DFT results

At the r2SCAN+rVV10 level, tetragonal Rb2NbCl6 (space group I4/mmm) shows an elastic tensor component C11 of 29.6 GPa, an elastic tensor component C12 of 10.1 GPa, an elastic tensor component C13 of 15.9 GPa, an elastic tensor component C33 of 26.0 GPa, an elastic tensor component C44 of 9.3 GPa and an elastic tensor component C66 of 9.7 GPa.
At the r²SCAN level, HfRh2Sn2 (space group Pmmn) shows an elastic tensor component C44 of 49.4 GPa, an elastic tensor component C55 of 37.8 GPa and an elastic tensor component C66 of 21.9 GPa.